Simulation summary

| compound | space group | theory | ΔH_f [eV atom⁻¹] |
|---|---|---|---|
| ZnSr2O3 | Pnma | HSE06 | -2.34 |